Calculated properties

We ran DFT-PBEsol on a single Zn adatom at an A step (with a square microfacet) of Ir(111) and found that its energy at the step's foot relative to the terrace is -1.123 eV. When a single Hf adatom at a B step (with a triangular microfacet) of Pd(111) is calculated with r2SCAN+rVV10 (remark: the adatom is metastable, as it's lower once it enters or rearranges the surface; the slab's magnetism may be an artefact), the energy at the step's foot relative to the terrace is -1.434 eV. When the Ir monomer at an A step (square microfacet) on Ti(0001) is calculated with RPBE (remark: the adatom is metastable, as it's lower once it enters or rearranges the surface), the energy at the step's foot relative to the terrace is -0.601 eV. When a single Co adatom at an A step (with a square microfacet) of Os(0001) is calculated with DFT-PBEsol, the energy at the step's foot relative to the terrace is -1.157 eV.